Simulation summary

rutile SnO2, Cr-on-Sn substitution, charge 0, spin 1, about D2h symmetry, nucleus: Cr with 6 O at 1.93 to 1.96 Å, part of the defect and with the most spin
functional: DD-PBE0 on HSE06 geometries
local spin population from Voronoi analysis: 2.042 electrons

amorphous-phase Co35W65, MQ structure, ferromagnetic initial magnetization
functional: PBEsol
remark: not fully relaxed; a learned potential made the glass
density (ρ): 16.8 g/cm^3

amorphous InGaZnO4 surface model (OH coverage = 6.9 nm⁻²), band of the antisymmetric C-H stretch of CH3 bonded to Al (4 modes per cell) at the reacting site after the step O-H* + AlMe3 → O-AlMe2* + CH4, 1.2 nm² per periodic cell
functional: PBEsol
remark: such values missed their lab check in r2SCAN+rVV10; one small patch, and a learned potential made the glass; the product may have lower forms
intensity-weighted band center in the harmonic approximation: 3004 1/cm

SiO2(101) (α-cristobalite, 4.9 single silanols/nm²), band of the bend of OH bonded to Si (the higher in wavenumber of 2 such; one mode per cell) at the reacting site after the step O-HfI3* + NH3 → O-HfI2(NH2)* + HI (earlier: HfI4 binds at O-H and loses I as HI), 1.6 nm² per periodic cell
functional: rev-vdW-DF2
remark: not checked against measurements; the product may have lower forms
infrared intensity per cell for polarization perpendicular to the surface: 15 km/mol

outward diffusion of O at the Ru(0001) surface, the most weakly bound atom of an adsorbed layer of 10.5 O atoms/nm² (6 per cell), with the others left on the surface, from its most stable site 2.15 to 4.3 Å deep to that up to 2.15 Å deep
functional: BEEF-vdW on rescaled rev-vdW-DF2 geometries
remark: not checked against measurements
E_a (overall, without ZPE): 1.18 eV

pristine Ti(0001), ordered monolayer of the amine C10H6F17N (R-NH2 → RNH2*, R = 1H,1H,2H,2H-perfluorodecyl), grafting density 3.37 molecules/nm², 1 per simulation cell
functional: BEEF-vdW on rev-vdW-DF2 geometries
remark: not checked against measurements; r2SCAN+rVV10's magnetism here may be an artefact; without spin, though the layer may be magnetic
monolayer formation energy per molecule from the uncoated substrate and the vapor (negative values favorable): -1.83 eV

o-Hf0.5Zr0.5O2(100)/a-SiO2 heterostructure, O atom (bonded to 2 Hf at 1.99 to 2.66 Å and 1 Zr at 2.02 Å; 2.9 Å from the defect's centre; 3.1 Å into the orthorhombic Hf0.5Zr0.5O2 from the interface) at an O vacancy (charge 0; 4.5 Å into the orthorhombic Hf0.5Zr0.5O2 from the interface) in a stack
functional: r2SCAN ΔSCF on HSE06 geometries
remark: atoms' shifts narrowly missed their lab check; one small model of the interface; the alloy is an ordered stand-in
O 1s core-level shift (CLS) referenced to the same atom in the defect-free cell: -0.14 eV

AlH3(N(CH3)3) adsorbed on Al/Sc-terminated Al3Sc(111) precovered with 2.5 Me-amd per nm², 2.03 nm² cell, Me-amd: N,N'-dimethylacetamidinate
functional: rev-vdW-DF2
remark: the layer rearranges into a higher form than its reference, and a lower one may exist; it may split as it lands
total net Bader charge summed over the adsorbate atoms: -0.39 e
ΔWF on adsorption: -0.19 eV
largest harmonic frequency of the adsorbed species: 3043 1/cm

reaction SiH3N(CH3)2* → SiH2N(CH3)2* + H* on Ni/Si-terminated NiSi(111) precovered with 1.9 (Cp) per nm², slab cell with a surface area of 1.54 nm²
functional: RPBE//rev-vdW-DF2
remark: an adsorbed state may be short-lived; the saddle has no imaginary mode on a rigid slab; the saddle is mainly another motion than the bond's breaking; the reactant is unbound in this method, so this means little
activation energy from the adsorbed reactant: 0.17 eV

Ag in Fm-3m, no. 225, tensile axis ∥ [111], all other σ_ij = 0
functional: r2SCAN
lowest phonon frequency at 5% tensile strain (small-supercell wavevectors, translational modes excluded, negative if imaginary): 1.68 THz
lowest phonon frequency at 7.5% tensile strain (small-supercell wavevectors, translational modes excluded, negative if imaginary): 1.45 THz

F in a subsurface interstitial site below the Si-terminated (021) surface of C49-TiSi2, axes a < c < b, 1.2 F atoms/nm², most stable site up to 2.37 Å deep
functional: RPBE on rescaled rev-vdW-DF2 geometries
remark: the same calculation in rev-vdW-DF2 missed its lab check on pure metals; the real surface would probably be partly covered by its own adatoms; a host atom moved far off its site; metastable, as a structure with a displaced host atom lies lower
fluorine incorporation energy for μ_F = E(HF) − ½ E(H2) (gas-phase references, negative if exothermic): 2.12 eV
energy relative to adsorbed F: 3.12 eV

monoclinic HfO2 in P21/c, W on Hf's site next to interstitial H, charge 0, spin 1/2, about C1 symmetry, nucleus: Hf with 7 O at 2.06 to 2.25 Å, 3.5 Å from the atom with the most spin
functional: HSE06
remark: hardly checked against measurements for such a metal; the isotropic part lacks core polarization
principal component of A(¹⁷⁷Hf) with the smallest absolute value: 8.15 MHz
principal component of A(¹⁷⁷Hf) with the second-largest magnitude: 8.75 MHz
hafnium-177 hyperfine interaction tensor eigenvalue farthest from zero: 9.08 MHz

O diffusion along the Σ9 (111)/(-1-15)[1-10] asymmetric tilt grain boundary in fcc Cu
functional: RPBE
remark: the same calculation in r2SCAN missed its lab check
solute segregation energy from the preferred site in bulk copper (negative for binding): -0.72 eV

pristine Mo(110), C atom (bonded to 3 H and N; one of 6 alike) of intact adsorbed Al(NMe2)3, coverage = 0.89/nm2
functional: r2SCAN on r2SCAN+rVV10 geometries
Bader atomic charge q(C) in the electronic ground state: 0.30 e
Bader charge on core-ionised C, counting the hole's positive charge: -0.78 e
increase in the adsorbate's Bader electron population with the core hole (an overestimate of the charge transfer): 0.58
highest minus lowest initial-state C 1s core-level shift (CLS) among like atoms: 0.16 eV

Si2N2O in Cmc21, no. 36, interstitial Cu atom, in the lowest-energy configuration along its migration path
functional: HSE06
remark: not checked against measurements
V_rel (q = 0): 5.8 Å³

hydroxylated monoclinic ZrO2(-111), with 4.5 bridging OH per nm², C atom (bonded to 4 C) of intact adsorbed dicobalt hexacarbonyl tert-butylacetylene, coverage 0.75 per nm²
functional: r2SCAN ΔSCF on r2SCAN+rVV10 geometries
remark: its lab check passed, but had no case like this; at best metastable, as a reacted form is lower; less sure, as electrons probably drifted into a level that the hole pulls down
C 1s core-level binding energy (CLBE, from the surface's pre-adsorption vacuum level, aligned to one measured peak): 290.55 eV

Zn2SnO4 (P4122) with Al on 3.12% of the Zn sites (7.7×10²⁰ cm⁻³), periodic array of neutral dopants, site beside 6 O, at the undoped r2SCAN lattice, no spin-orbit coupling
functional: r2SCAN
remark: not checked against measurements
calculated E_g (undoped host): 2.006 eV

Ge(100)-(2×1), with one H on each dimer atom, after replacing 0.8 H per nm² by Cl, removal of one surface atom as GeCl(g), 1.28 nm² cell
functional: RPBE//r2SCAN+rVV10
remark: not checked against measurements; an upper bound
lowest-energy removal cost among the sites examined, any ligands taken off the surface: 3.75 eV

(0001) face of hexagonal-phase La2O3 after hydroxylation, with OH at an areal density of 10.0 nm⁻², Cl atom (in Cl2HSi; bonded to Si; accepting an H bond from O; one of 2 alike) of reacted SiHCl3 (split into Cl2HSi (on O) and Cl (on La)), coverage = 0.83/nm2
functional: r2SCAN ΔSCF on r2SCAN+rVV10 geometries
remark: not checked against measurements; one of several forms of this termination; the surface is metastable, as it has a lower form; other products may be lower; a little less sure, as it converged slowly
Cl 2p3/2 core-electron binding energy shift (ΔCEBE) relative to Cl bound to Si in an isolated SiHCl3 molecule: -2.59 eV
final-state contribution to the Cl 2p3/2 core-level shift relative to Cl bonded to Si in gas-phase SiHCl3: -1.09 eV

initially bare Si0.5Ge0.5(100)-p(2×2) with buckled dimers after adsorption of 3.3 O per nm², 1.23 nm² slab cell
functional: HSE06//r2SCAN+rVV10
remark: a rebuilt layer, which a real surface needn't reach; one random arrangement of the alloy; r2SCAN+rVV10 missed its lab check on level shifts
vacuum-level shift ΔE_vac from the unmodified surface, with the slab-interior potential as reference: 0.24 eV

beta-Si3N4, defect pair of a N vacancy and a Ti-on-Si substitution, nitrogen site having 3 silicon neighbours, mean distance 1.73 Å, excess of spin-up over spin-down worth 1 μB at charge 0 and 0 μB at charge -1
functional: HISS + one-dimensional multiphonon theory with HSE06 coupling
remark: a lower electronic state was found; other routes probably dominate; depends on where the coupling is taken; such values missed their lab check badly, and real capture can be far faster
hole trapping cross-section at 300 K, direct multiphonon mechanism, trap charge -1 before capture: 3.4e-24 cm²

amorphous Ga-Zn mixed oxide with a molar Ga-to-Zn ratio of 1:2, O atom (bonded to 4 Zn; 2.66 Å from the defect) at interstitial H (charge -1; as H on metal; nearest metals Zn at 1.6 Å, Zn at 1.7 Å, Zn at 2.3 Å, Zn at 2.5 Å and Ga at 2.9 Å)
functional: r2SCAN
remark: not checked against measurements; a learned potential made the glass; usually not the lowest form at this charge; without the cell's charged background, about 0.2 eV higher per unit of positive charge; with the core hole its sign may differ
O 1s binding energy shift without final-state effects, relative to the O average in the defect-free film: -0.31 eV
initial-state O 1s core-level binding energy shift relative to the same atom in the defect-free structure: -0.20 eV

polar orthorhombic (Pca21) Hf0.75Zr0.25O2 with Ti on 6.25% of the cation sites, stress-free, one quasi-random Hf23Zr7Ti2O64 cell, uniform polarization reversal through the tetragonal structure
functional: LDA
remark: the same calculation in r2SCAN+rVV10 missed its lab check; real films switch at far lower fields
E_c (intrinsic, max. path slope, forward): 13.9 MV/cm
intrinsic coercive field for backward switching, from the steepest slope of the energy path: 17.9 MV/cm

the reaction Ru(CH3CH(CH2)CH3)Cl3* → Ru(CH3C(CH2)CH3)Cl3* + H* on Al/Ru-terminated RuAl(110)
functional: harmonic transition-state theory on optB88-vdW//rev-vdW-DF2
remark: the same calculation in rev-vdW-DF2 missed its lab check on barriers; close to its periodic image, so may depend on the cell's size
log10(k_1/s⁻¹), forward step, T = 200 °C: 6.4
log10(k_1/s⁻¹), forward step, T = 300 °C: 7.6
log10(k_1/s⁻¹), forward step, T = 400 °C: 8.4
log₁₀(k_−1/s⁻¹), reverse step, per site with θ = 1 for each reacting adsorbate, T = 300 °C: 6.1

amorphous indium gallium zinc oxide with an atomic ratio of In:Ga:Zn = 3:2:1, O atom (bonded to 2 In and 2 Ga; 2.36 Å from the defect) at interstitial H (charge +1; as a hydroxyl; nearest metals Ga at 2.4 Å, In at 2.6 Å, Ga at 2.7 Å, Ga at 2.7 Å and In at 3.2 Å)
functional: HSE06 on r2SCAN geometries
remark: such values missed their lab check; a learned potential made the glass
¹⁷O quadrupole coupling constant (C_Q): -2.07 MHz

hydroxylated α-Al2O3(0001), with 15.3 bridging OH per nm², reaction O-H* + Sb(OEt)3 → O-Sb(OEt)2* + EtOH (first ligand exchange), 1.37 nm² cell
functional: r2SCAN+rVV10
remark: not checked against measurements
adsorption energy before reaction (negative if bound): -1.28 eV
reaction energy ΔE, separated reactants → separated products: -0.59 eV
reaction energy for the lowest-energy site found, between separated reactants and separated products: -0.97 eV
reaction energy from separated reactants to adsorbed products, before desorption: -0.62 eV
E_des of the gaseous product: 0.03 eV

SiH2(NEt2)2 adsorbed on bare bixbyite In2O3(111), coverage 0.56 per nm², intact
functional: RPBE-D3//r2SCAN+rVV10
remark: not checked against measurements; at best metastable, as a reacted form is lower in r2SCAN+rVV10
energy of adsorption, negative when adsorption is favorable: -1.43 eV

diamond cubic Si, defect pair of Se on a lattice site and Pt on a lattice site, charge +1, spin 1/2, about C1 symmetry, nucleus: Si with 1 Pt at 2.32 Å and 3 Si at 2.33 to 2.41 Å, 2.32 Å from the atom with the most spin
functional: r2SCAN on HSE06 geometries
remark: sensitive to the k-mesh
local spin population from Voronoi analysis: 0.095 electrons

SiH3(NiPr2) on the GaN(0001) surface with 3/4 ML OH and 1/4 ML H2O on the top Ga atoms, 0.95 intact molecules per nm²
functional: r2SCAN+rVV10
remark: the slab has an unscreened polarization field; the surface is metastable, as it has a lower form
q_ads (Bader, net): 0.02 e
vacuum level shift ΔE_vac due to adsorption: -0.29 eV

zincite (ZnO), Tc-on-Zn substitution, charge +1, spin 2, about Cs symmetry, nucleus: Zn with 4 O at 1.93 to 2.03 Å, 2.99 Å from the atom with the most spin, mean of 2 alike
functional: DD-PBE0 on HSE06 geometries
remark: the isotropic part lacks core polarization
isotropic hyperfine coupling constant of ⁶⁷Zn: 3.79 MHz
b(⁶⁷Zn) (hyperfine convention A∥ = a + 2b): 0.14 MHz

cleavage of the Si-N bond in SiF3-NHSiF3 (a Si3N4 model cluster) by aqueous F⁻, 3 additional explicit water molecules, 1 M etchant, associative mechanism
functional: ωB97M-V/C-PCM//B3LYP-D4
remark: this method missed its lab check
relative Gibbs energy of TS1 (Si-F formation, 25 °C, separated reactants taken as zero): 20.0 kJ mol⁻¹
G(first intermediate, adduct) − G(separated reactants) at 25 °C: -56.9 kJ mol⁻¹
free energy of the second transition state (formation of the Si–O bond) relative to the isolated reactants at 25 °C: -37.1 kJ mol⁻¹
relative Gibbs energy of the adduct INT2 (25 °C, separated reactants as zero): -45.1 kJ mol⁻¹
Gibbs energy ΔG of transition state 3 (involving 3 hydrogen transfers) at 25 °C referenced to the reactants at infinite separation: 0.7 kJ mol⁻¹
relative free energy ΔG of the adduct INT3 at 25 °C with the separated reactants as reference: -57.9 kJ mol⁻¹

zircon-type ZrSiO4, La-on-Zr substitution, charge 0, spin 1/2, about C1 symmetry, nucleus: Si with 4 O at 1.59 to 1.65 Å, 1.65 Å from the atom with the most spin
functional: r2SCAN on HSE06 geometries
remark: the defect's images may have set the spin's place; the isotropic part lacks core polarization
²⁹Si a_iso: 24.0 MHz
A_dip(²⁹Si) (A∥ = A_iso + 2A_dip): -0.69 MHz